Computed values

crystal; system; method; remark; result
amorphous HfO₂ with 6.7 OH per 100 Å² of surface; "reaction O-H* + Hf(NEtMe)4 → O-Hf(NEtMe)3* + HNEtMe (Hf(NEtMe)4 = tetrakis(ethylmethylamido)hafnium) at a full inhibitor layer of (dimethylamino)trimethylsilane (bound by SiMe3(NMe2) + H* → SiC3H9* + C2H7N; 2.5 per nm²), 1.19 nm² cell, gas at 10 Pa"; transition-state theory on rev-vdW-DF2//r2SCAN+rVV10; "not checked against measurements; a surface atom is drawn up, over an unknown barrier; one patch of a glass that a learned potential made; other bonds change too; with estimated vibrations"; "Arrhenius-form activation energy for release of the gaseous product from the surface at 250 °C 0.81 eV; log10 of the desorption rate constant of the gaseous product in s⁻¹ at 250 °C 8.7"
amorphous SiO2 with 4.1 OH per nm²; "reaction O-H* + AlMe2(OiPr) → O-AlMe2* + iPrOH (AlMe2(OiPr) = isopropoxodimethylaluminium) at a full inhibitor layer of bis(dimethylamino)dimethylsilane (bound by SiMe2(NMe2)2 + H* → SiC4H12N* + C2H7N; 2.1 per nm²), 1.45 nm² cell, gas at 10 Pa"; transition-state theory on r2SCAN+rVV10; "not checked against measurements; one patch of a glass that a learned potential made; the slab has a lower form; with estimated vibrations"; "Arrhenius-form activation energy for release of the gaseous product from the surface at 250 °C 0.91 eV; log10 of the frequency factor for desorption of the gaseous product in s⁻¹ at 250 °C 17.0; log10 of the desorption rate constant of the gaseous product in s⁻¹ at 250 °C 8.2"
amorphous Al2O3 with 7.2 OH per nm²; reaction O-H* + BCl3 → O-BCl2* + HCl, 1.11 nm² cell, gas at 10 Pa; transition-state theory on HSE06-D3(BJ)//r2SCAN+rVV10; "not checked against measurements; one patch of a glass that a learned potential made; other bonds change too; the slab has a lower form; with estimated vibrations"; "Arrhenius-form activation energy for release of the gaseous product from the surface at 250 °C 0.43 eV; log10 of the desorption rate constant of the gaseous product in s⁻¹ at 250 °C 11.2"
amorphous TiO₂ with 4.1 OH per 100 Å² of surface; reaction O-H* + HfCp(NMe2)3 → O-Hf(C5H5)(NMe2)2* + HNMe2 (HfCp(NMe2)3 = (cyclopentadienyl)tris(dimethylamido)hafnium), 1.46 nm² cell, gas at 10 Pa; transition-state theory on HSE06-D3(BJ)//r2SCAN+rVV10; "not checked against measurements; an upper limit; one patch of a glass that a learned potential made"; "Arrhenius-form activation energy for release of the gaseous product from the surface at 250 °C 1.36 eV; log10 of the desorption rate constant of the gaseous product in s⁻¹ at 250 °C 5.2"
amorphous Si₃N₄ surface with 4.3 F atoms and 4.3 NH groups per nm²; reaction N-H* + MoF6 → N-MoF5* + HF, 1.16 nm² cell, gas at 10 Pa; transition-state theory on r2SCAN+rVV10; "not checked against measurements; its edge-sharing tetrahedra may be unusually reactive; one patch of a glass that a learned potential made; the slab has a lower form; with estimated vibrations"; "Arrhenius-form activation energy for release of the gaseous product from the surface at 250 °C 0.38 eV; log10 of the frequency factor for desorption of the gaseous product in s⁻¹ at 250 °C 16.1; log10 of the desorption rate constant of the gaseous product in s⁻¹ at 250 °C 12.5"